Task: estimate the DD-RSH-CAM result for a fluorine interstitial in zinc-blende gallium antimonide.
Answer: distance from the F atom to its nearest neighbour, Ga (charge +1) 1.90 Å and distance from the F atom to its nearest neighbour, Ga (charge -1) 2.18 Å

Q: What does r2SCAN give for interstitial F in β-Ga2O3 (space group C2/m) (remark: the guest may have taken a host atom's site)?
A: The distance from the F atom to its nearest neighbour, Ga (charge +3) is 1.96 Å, the distance from the F atom to its nearest neighbour, Ga (charge +2) is 1.95 Å and the distance from the F atom to its nearest neighbour, Ga (charge +1) is 1.94 Å.